Computed values

r2SCAN gives MgZn3O4 in Pm-3m a formation energy referenced to the Fm-3m phases of MgO and ZnO of -3.531 meV atom⁻¹.